* B3 ZnO: DFT-PBE (remark: doubtful) one-third of the trace of the high-frequency dielectric tensor 6.310; vs experiment: ZnO (wurtzite, P63mc): electronic permittivity 3.7 (298 K)
* CdZnTe2 (R3m): PW91 volume per atom 33.2 A^3/atom
* monoclinic Ti₄Nb₄C₅ (Cm, #8): PET-OMat-S (machine-learned potential) G_Hill 96.63 GPa, E_Hill 248.3 GPa
* monoclinic ordered CuCl₀.₂₅I₀.₇₅ (Cm, #8): GFN1-xTB (tight binding) K0 53 GPa